crystal	system	method	remark	result
TMS-functionalized α-cristobalite SiO2(101) with 2.4 O-TMS and 2.4 OH per nm²	surface O atom (bonded to H and Si, and to Si of the adsorbate; 3.2 Å below the adsorbate-free surface's top heavy atom) beside intact adsorbed SiF2, coverage = 0.61/nm2	HSE06 ΔSCF on r2SCAN+rVV10 geometries	its lab check passed, but had no case like this; one of several forms of this termination; at best metastable, as a reacted form is lower	O 1s core ionization energy (relative to the vacuum level of the surface with no adsorbate, calibrated using one experimental peak) 538.91 eV; O 1s CLS relative to the substrate component 1.68 eV
bare monoclinic-phase HfO2 (-111) substrate	surface O atom (bonded to 2 Hf, and to Co of the adsorbate; level with the adsorbate-free surface's top heavy atom) beside the adsorbed product of the step CCTBA → CO* + C11H10Co2O5* (CCTBA dissociates at its Co-C bond), coverage = 0.76/nm2	r2SCAN ΔSCF on r2SCAN+rVV10 geometries	its lab check passed, but had no case like this; the product may have lower forms	O 1s core ionization energy (relative to the vacuum level of the surface with no adsorbate, calibrated using one experimental peak) 534.80 eV; O 1s CLS relative to the substrate component -0.68 eV; O 1s XPS shift due to initial-state effects, measured from the substrate's own peak -0.46 eV; relaxation contribution to the O 1s chemical shift with respect to the substrate peak -0.22 eV